Simulation summary

crystal; space group; method; spin moment of O [μB]
tetragonal KO2; I4/mmm; optB86b-vdW; 0.33
tetragonal CsO2; I4/mmm; r²SCAN0; 0.32